DFT results

BaAcScZrO6 (space group C2/m) / DFT (LDA) / total magnetic moment per atom 0.0 μ_B/atom